DFT results

At the r2SCAN+rVV10 level, a top Ba atom (originally bonded to 7 F) carrying 2 Cl (the surface has 2 F fewer) on (111) surface of BaF2 (1.48 nm² cell) shows a Bader charge q of the barium atom of 1.68 e, a total Bader charge of the ligands of -1.65 e, a Ba atom outward displacement of 0.02 Å, a shortest barium–surface bond length of 2.58 Å and a remaining back-bond count of the Ba atom to the surface of 5.